r2SCAN meta-GGA gives Bi4Ta2O11 in P-1 a √⟨u_a²⟩ of Bi at 298 K of 0.089 Å, a root-mean-square displacement of bismuth atoms along b at 298 K of 0.089 Å, a u$_{rms}$ of Bi along c at 298 K of 0.086 Å, a √⟨u_a²⟩ of Ta at 298 K of 0.069 Å, a root-mean-square displacement of tantalum atoms along b at 298 K of 0.064 Å and a u$_{rms}$ of Ta along c at 298 K of 0.074 Å.

r2SCAN+U predicts that AgCrP$_{2}$O$_{8}$ in P-1 has a √⟨u_a²⟩ of P at 298 K of 0.069 Å, a root-mean-square displacement of phosphorus atoms along b at 298 K of 0.065 Å, a u$_{rms}$ of P along c at 298 K of 0.076 Å, a √⟨u_a²⟩ of O at 298 K of 0.094 Å, a root-mean-square displacement of oxygen atoms along b at 298 K of 0.089 Å and a u$_{rms}$ of O along c at 298 K of 0.099 Å.

r2SCAN+U+rVV10 gives Rb2WCl6 in C2/m a √⟨u_a²⟩ of Cl at 298 K of 0.185 Å, a root-mean-square displacement of chlorine atoms along b at 298 K of 0.170 Å and a u$_{rms}$ of Cl along c at 298 K of 0.176 Å.

r2SCAN+rVV10 gives WRbCsS$_{4}$ in P2$_{1}$/m a √⟨u_a²⟩ of W at 298 K of 0.136 Å, a root-mean-square displacement of tungsten atoms along b at 298 K of 0.134 Å, a u$_{rms}$ of W along c at 298 K of 0.132 Å, a √⟨u_a²⟩ of S at 298 K of 0.170 Å, a root-mean-square displacement of sulfur atoms along b at 298 K of 0.170 Å and a u$_{rms}$ of S along c at 298 K of 0.171 Å.

r2SCAN meta-GGA predicts that Y2Zr2N3 in C2/m has a √⟨u_a²⟩ of N at 298 K of 0.069 Å, a root-mean-square displacement of nitrogen atoms along b at 298 K of 0.067 Å and a u$_{rms}$ of N along c at 298 K of 0.067 Å.

r2SCAN meta-GGA gives ScTaO4 in P21/c a √⟨u_a²⟩ of O at 298 K of 0.074 Å, a root-mean-square displacement of oxygen atoms along b at 298 K of 0.077 Å and a u$_{rms}$ of O along c at 298 K of 0.074 Å.

r2SCAN meta-GGA gives Gd$_{4}$B$_{4}$O$_{11}$F$_{2}$ in C2/c a √⟨u_a²⟩ of Gd at 298 K of 0.069 Å, a root-mean-square displacement of gadolinium atoms along b at 298 K of 0.069 Å, a u$_{rms}$ of Gd along c at 298 K of 0.067 Å, a √⟨u_a²⟩ of B at 298 K of 0.072 Å, a root-mean-square displacement of boron atoms along b at 298 K of 0.065 Å and a u$_{rms}$ of B along c at 298 K of 0.067 Å.

r2SCAN+U predicts that Fe$_{11}$O$_{12}$ in P-1 has a √⟨u_a²⟩ of Fe at 298 K of 0.073 Å, a root-mean-square displacement of iron atoms along b at 298 K of 0.072 Å, a u$_{rms}$ of Fe along c at 298 K of 0.073 Å, a √⟨u_a²⟩ of O at 298 K of 0.077 Å, a root-mean-square displacement of oxygen atoms along b at 298 K of 0.075 Å and a u$_{rms}$ of O along c at 298 K of 0.077 Å.

r2SCAN+U gives Co$_{6}$Ba$_{4}$F$_{19}$ in C2 a √⟨u_a²⟩ of F at 298 K of 0.111 Å, a root-mean-square displacement of fluorine atoms along b at 298 K of 0.113 Å and a u$_{rms}$ of F along c at 298 K of 0.110 Å.

r2SCAN meta-GGA predicts that NASICON-type TlTi$_{2}$P$_{3}$O$_{12}$ has a u$_{rms}$ of O along c at 298 K of 0.098 Å and an rms displacement of O perpendicular to c at 298 K of 0.107 Å.

r2SCAN meta-GGA gives ZnBaSi in P6$_{3}$/mmc a u$_{rms}$ of Ba along c at 298 K of 0.106 Å, an rms displacement of Ba perpendicular to c at 298 K of 0.103 Å, a u$_{rms}$ of Zn along c at 298 K of 0.104 Å, an rms displacement of Zn perpendicular to c at 298 K of 0.095 Å, a u$_{rms}$ of Si along c at 298 K of 0.118 Å and an rms displacement of Si perpendicular to c at 298 K of 0.086 Å.

r2SCAN+rVV10 gives C$_{2}$H$_{6}$MnO$_{6}$P$_{2}$ in P-1 a √⟨u_a²⟩ of Mn at 298 K of 0.094 Å, a root-mean-square displacement of manganese atoms along b at 298 K of 0.092 Å, a u$_{rms}$ of Mn along c at 298 K of 0.098 Å, a √⟨u_a²⟩ of H at 298 K of 0.175 Å, a root-mean-square displacement of hydrogen atoms along b at 298 K of 0.184 Å and a u$_{rms}$ of H along c at 298 K of 0.174 Å.